Relaxed structures from a DFT study of CH3C(CH2)OH adsorbed on Al/Cu-terminated η2-CuAl(001) (axes b < c < a)

They can include metastable forms and reference structures, such as a clean host or a free molecule. Learned potentials proposed many of the starting structures, and made any amorphous part.

A slab (Al60C3Cu55H6O), relaxed in rev-vdW-DF2 with the first 80 atoms held:
125
Lattice="11.861 0 0 -5.7262 10.3872 0 0 0 27.5" pbc="T T F"
Al 3.222 1.439 6
Cu 5.719 1.651 6.026
Al -0.295 3.516 6
Cu 2.202 3.728 6.026
Al 8.048 5.594 6
Cu -1.315 5.806 6.026
Al 4.531 7.671 6
Cu 7.028 7.883 6.026
Al 1.013 9.749 6
Cu 3.511 9.961 6.026
Al 8.217 1.863 6.053
Al 4.699 3.94 6.053
Al 1.182 6.018 6.053
Al -2.335 8.095 6.053
Al 6.008 10.173 6.053
Cu 1.074 1.818 7.314
Cu 9.417 3.895 7.314
Cu 5.9 5.973 7.314
Cu 2.382 8.05 7.314
Cu -1.135 10.128 7.314
Cu 10.333 1.429 7.399
Cu 6.815 3.507 7.399
Cu 3.298 5.584 7.399
Cu -0.219 7.662 7.399
Cu -3.737 9.739 7.399
Al 5.745 1.694 8.638
Al 2.228 3.772 8.638
Al -1.29 5.849 8.638
Al 7.054 7.926 8.638
Al 3.536 10.004 8.638
Al 2.954 0.985 8.86
Al -0.563 3.063 8.86
Al 7.78 5.14 8.86
Al 4.263 7.217 8.86
Al 0.745 9.295 8.86
Al 0.163 0.276 9.083
Al 8.507 2.353 9.083
Al 4.989 4.431 9.083
Al 1.472 6.508 9.083
Al -2.046 8.586 9.083
Cu 7.436 0.541 10.321
Cu 3.919 2.618 10.321
Cu 0.401 4.696 10.321
Cu -3.116 6.773 10.321
Cu 5.227 8.851 10.321
Cu 4.834 0.152 10.406
Cu 1.317 2.229 10.406
Cu -2.201 4.307 10.406
Cu 6.143 6.384 10.406
Cu 2.625 8.462 10.406
Al 9.552 0.107 11.668
Cu 0.189 0.319 11.694
Al 2.686 0.531 11.72
Al 6.035 2.185 11.668
Cu 8.532 2.397 11.694
Al -0.832 2.608 11.72
Al 2.517 4.262 11.668
Cu 5.015 4.474 11.694
Al 7.512 4.686 11.72
Al -1 6.34 11.668
Cu 1.497 6.551 11.694
Al 3.995 6.763 11.72
Al -4.518 8.417 11.668
Cu -2.02 8.629 11.694
Al 0.477 8.841 11.72
Cu 7.404 0.486 12.982
Cu 3.886 2.564 12.982
Cu 0.369 4.641 12.982
Cu -3.148 6.718 12.982
Cu 5.195 8.796 12.982
Cu 4.802 0.097 13.067
Cu 1.284 2.175 13.067
Cu -2.233 4.252 13.067
Cu 6.111 6.33 13.067
Cu 2.593 8.407 13.067
Al 0.214 0.362 14.305
Al 8.557 2.44 14.305
Al 5.04 4.517 14.305
Al 1.523 6.595 14.305
Al -1.995 8.672 14.305
Al 5.808 1.726 14.541
Al -1.24 5.919 14.536
Al 7.09 7.986 14.528
Al 3.575 10.08 14.531
Al 2.201 3.813 14.594
Al 2.963 0.979 14.661
Al 7.806 5.189 14.74
Al 4.292 7.268 14.742
Al -0.578 3.13 14.756
Al 0.8 9.336 14.769
Cu 4.136 2.997 15.955
Cu 6.713 3.388 16.038
Cu 3.249 5.439 16.024
Cu 10.263 1.289 16.078
Cu -0.303 7.54 16.079
Cu -3.832 9.581 16.054
Cu 7.676 1.013 16.229
Cu 0.706 5.132 16.238
Cu -2.861 7.206 16.18
Cu 5.486 9.278 16.187
Al 0.629 1.038 17.112
Cu 3.043 1.135 17.099
Al 8.936 3.069 17.11
Al 1.894 7.229 17.108
Al -1.615 9.351 17.113
Cu 7.858 5.264 17.235
Cu 4.339 7.328 17.246
Cu -0.412 3.226 17.261
Al -1.509 5.455 17.304
Al 6.763 7.426 17.253
Cu 0.809 9.521 17.285
Al 3.3 9.608 17.297
Al 5.499 1.519 17.459
Al 5.284 4.917 17.466
Al 2.193 3.482 17.607
O 5.275 2.506 19.118
C 4.721 3.95 19.213
C 3.198 3.877 19.34
H 2.857 4.866 19.698
H 4.916 1.991 19.873
H 2.905 3.153 20.132
C 5.399 4.518 20.45
H 6.496 4.495 20.358
H 5.092 5.567 20.584
H 5.107 3.968 21.366

A slab (Al60C3Cu55H6O), relaxed in rev-vdW-DF2 with the first 80 atoms held:
125
Lattice="11.861 0 0 -5.7262 10.3872 0 0 0 27.5" pbc="T T F"
Al 3.222 1.439 6
Cu 5.719 1.651 6.026
Al -0.295 3.516 6
Cu 2.202 3.728 6.026
Al 8.048 5.594 6
Cu -1.315 5.806 6.026
Al 4.531 7.671 6
Cu 7.028 7.883 6.026
Al 1.013 9.749 6
Cu 3.511 9.961 6.026
Al 8.217 1.863 6.053
Al 4.699 3.94 6.053
Al 1.182 6.018 6.053
Al -2.335 8.095 6.053
Al 6.008 10.173 6.053
Cu 1.074 1.818 7.314
Cu 9.417 3.895 7.314
Cu 5.9 5.973 7.314
Cu 2.382 8.05 7.314
Cu -1.135 10.128 7.314
Cu 10.333 1.429 7.399
Cu 6.815 3.507 7.399
Cu 3.298 5.584 7.399
Cu -0.219 7.662 7.399
Cu -3.737 9.739 7.399
Al 5.745 1.694 8.638
Al 2.228 3.772 8.638
Al -1.29 5.849 8.638
Al 7.054 7.926 8.638
Al 3.536 10.004 8.638
Al 2.954 0.985 8.86
Al -0.563 3.063 8.86
Al 7.78 5.14 8.86
Al 4.263 7.217 8.86
Al 0.745 9.295 8.86
Al 0.163 0.276 9.083
Al 8.507 2.353 9.083
Al 4.989 4.431 9.083
Al 1.472 6.508 9.083
Al -2.046 8.586 9.083
Cu 7.436 0.541 10.321
Cu 3.919 2.618 10.321
Cu 0.401 4.696 10.321
Cu -3.116 6.773 10.321
Cu 5.227 8.851 10.321
Cu 4.834 0.152 10.406
Cu 1.317 2.229 10.406
Cu -2.201 4.307 10.406
Cu 6.143 6.384 10.406
Cu 2.625 8.462 10.406
Al 9.552 0.107 11.668
Cu 0.189 0.319 11.694
Al 2.686 0.531 11.72
Al 6.035 2.185 11.668
Cu 8.532 2.397 11.694
Al -0.832 2.608 11.72
Al 2.517 4.262 11.668
Cu 5.015 4.474 11.694
Al 7.512 4.686 11.72
Al -1 6.34 11.668
Cu 1.497 6.551 11.694
Al 3.995 6.763 11.72
Al -4.518 8.417 11.668
Cu -2.02 8.629 11.694
Al 0.477 8.841 11.72
Cu 7.404 0.486 12.982
Cu 3.886 2.564 12.982
Cu 0.369 4.641 12.982
Cu -3.148 6.718 12.982
Cu 5.195 8.796 12.982
Cu 4.802 0.097 13.067
Cu 1.284 2.175 13.067
Cu -2.233 4.252 13.067
Cu 6.111 6.33 13.067
Cu 2.593 8.407 13.067
Al 0.214 0.362 14.305
Al 8.557 2.44 14.305
Al 5.04 4.517 14.305
Al 1.523 6.595 14.305
Al -1.995 8.672 14.305
Al 5.804 1.763 14.541
Al 2.261 3.826 14.519
Al -1.26 5.933 14.53
Al 4.253 7.207 14.623
Al 7.109 7.923 14.593
Al 3.508 10.06 14.593
Al 2.981 1.031 14.72
Al -0.54 3.107 14.749
Al 7.852 5.18 14.783
Al 0.736 9.37 14.767
Cu 5.445 9.237 15.932
Cu 3.202 5.405 16.041
Cu -3.82 9.623 16.025
Cu 10.287 1.274 16.082
Cu 6.752 3.384 16.086
Cu -0.3 7.529 16.071
Cu 4.205 3.059 16.171
Cu 0.65 5.129 16.164
Cu 7.774 0.981 16.288
Cu -2.896 7.283 16.301
Cu 4.353 7.327 17.018
Al 8.943 3.099 17.128
Al 5.435 5.193 17.122
Al 1.93 7.255 17.079
Al -1.594 9.316 17.118
Cu 3.081 1.135 17.197
Al 0.56 0.864 17.302
Al 5.555 1.299 17.31
Cu -0.466 3.197 17.255
Al 1.976 3.323 17.255
Cu 7.839 5.393 17.306
Al -1.526 5.477 17.303
Cu 0.927 9.449 17.274
Al 6.742 7.867 17.615
Al 3.536 9.655 17.608
O 0.506 0.089 19.055
C 6.084 9.072 19.277
C 4.567 9.274 19.359
H 0.131 0.68 19.746
H 4.109 8.337 19.728
H 4.352 10.033 20.146
H -4.064 8.581 20.534
C 6.697 8.602 20.585
H 6.347 7.582 20.808
H 6.397 9.246 21.436
